Formula  System  Functional  Remark  Result
amorphous In-Ga-Zn-O (In:Ga:Zn = 2:1:3)  In atom (with a share of the trapped electrons; neighbours O at 2.07, 2.21, 2.34 and 2.47 Å; nearest metal In at 2.72 Å; 2.84 Å from the defect) at interstitial H (charge -1; as a hydroxyl; nearest metals Ga at 2.3 Å, Zn at 2.6 Å, Ga at 2.6 Å, In at 2.8 Å and In at 2.8 Å)  HSE06 on r2SCAN geometries  such values missed their lab check, which had only other elements; a learned potential made the glass; metals trap two of the electrons, and in HSE06 such forms are almost never as stable as charge +1; includes a lasting rearrangement of the glass; the sign means little, as η is near 1  quadrupole coupling C_Q of ¹¹⁵In -343 MHz; field-gradient asymmetry η 0.93
amorphous In-Ga-Zn oxide (In:Ga:Zn = 4:1:1)  H atom (neighbours In at 2.01 Å (which has 5 O), In at 2.02 Å (4 O), In at 2.41 Å (5 O); nearest O at 2.80 and 2.81 Å) at an O vacancy holding one H (charge -1; as H on metal; the missing O was bonded to 3 In; nearest metals In at 2.0 Å, In at 2.1 Å, In at 2.3 Å, In at 3.1 Å and In at 3.3 Å)  r²SCAN  such values missed their lab check, which had only other elements; a learned potential made the glass; metals trap two of the electrons, and in HSE06 such forms are almost never as stable as charge +1; includes a lasting rearrangement of the glass  quadrupole coupling C_Q of ²H 0.041 MHz; field-gradient asymmetry η 0.41